Computed values

| Crystal | Space group | Case | Theory | Remark | Result |
|---|---|---|---|---|---|
| TcBa2H7 | Cm | applied [001]–[010] shear of +4.5% | DFT (r2SCAN) | - | calculated lowest direct band-gap energy E_dir 2.012 eV |
| ordered Nb2W0.5Mo0.5 | P-3m1 | - | hybrid DFT (HSE06) | - | formation energy -0.05 eV atom⁻¹ |
| cesium cadmium trichloride (CsCdCl3) | P63/mmc | - | DFT-PBEsol | - | wavenumber of the lowest-lying optical phonon at the Brillouin zone centre (negative if imaginary) 18.06 1/cm; mean clamped-ion dielectric constant 3.100; long-wavelength refractive index n∞ averaged over polarisation directions 1.761; double refraction (ne − no) 0.060 |
| RhPt2Zn | Cmmm | -4.5% biaxial strain in the (001) plane | hybrid DFT (HSE06) | doubtful | density of states N(E) averaged over approximately EF ± 0.2 eV 0.561 states/eV per atom |
| Be3HgS2Se2 | Pmm2 | under biaxial strain of +1.6% in the (001) plane, other dimensions fixed | DFT (r2SCAN) | - | ⟨dNN⟩ 2.246 Å; shortest Se nearest-neighbour distance 2.248 Å; longest center-to-vertex distance in the Se coordination polyhedron 2.272 Å |
| SnCuBa | P63/mmc | - | DFT (r2SCAN) | - | average volume per atom 30.2 A^3/atom |
| ordered MgGeP0.5Sb1.5 | C2 | - | hybrid DFT (HSE06) | - | average volume per atom 28.7 A^3/atom |
| W3MoS7O | Pm | - | HSE06+D3(BJ) | - | average volume per atom 16.2 A^3/atom |